DFT results

compound, case, method, remark, average rate of phonon scattering by defects at 2 THz [ns⁻¹], average rate of phonon scattering by defects at 3 THz [ns⁻¹], average rate of phonon scattering by defects at 4 THz [ns⁻¹], average rate of phonon scattering by defects at 6 THz [ns⁻¹], average rate of phonon scattering by defects at 8 THz [ns⁻¹], average rate of phonon scattering by defects at 12 THz [ns⁻¹]
zinc-blende SiC, "Ta-on-Si substitution, N_defect = 1e20 cm^-3, charge state +1, free-carrier scattering omitted", r²SCAN + T-matrix and Boltzmann transport, this method missed its lab check on dopants that give free carriers; the defect's scattering is probably a little low, 3.6, 58, 890, 120, 86, 72